Within HSE06, PdAl4Si (space group P4/mmm) is found to have a lowest optical phonon at the zone centre (negative if imaginary) of 136.7 cm⁻¹.
Rb2CdGeS4 (space group I-4) (on the lattice of K2CdGeS4) was studied in PBEsol, where its lowest optical phonon at the zone centre (negative if imaginary) equals 41.24 cm⁻¹, its mean electronic relative permittivity equals 4.778, its long-wavelength refractive index (mean over directions) equals 2.186 and its birefringence (extraordinary less ordinary index) equals -0.115.